crystal, system, functional, final-state length of the newly formed Si–H bond [Å]
H/Si(100)-(2×1) with H-Si-Si-H dimers, "etch step (*O)(*Si)(*SiH)SiH + H(g) → (*O)(*SiH)SiH2 + *Si• (H• breaking the Si-Si back bond; O inserted in one of its back bonds), supercell cross-section 1.18 nm²", r2SCAN+rVV10, 1.48